Computed values

Task: estimate the r2SCAN+rVV10 result for the reaction O-H* + MoO2Br2 → O-MoO2Br* + HBr at a full inhibitor layer of (dimethylamino)trimethylsilane (bound by SiMe3(NMe2) + H* → SiC3H9* + C2H7N; 2.7 per nm²), less one molecule per cell, on non-crystalline Al2O3 with 7.2 surface OH groups per square nanometer (1.11 nm² cell) (remark: one patch of a glass that a learned potential made; the slab has a lower form).
Answer: H–Br distance between the reacting atoms in the transition state 1.68 angstrom, Mo–O distance between the reacting atoms in the transition state 1.89 angstrom, O–H distance between the reacting atoms in the transition state 1.23 angstrom and Mo–Br distance between the reacting atoms in the transition state 3.50 angstrom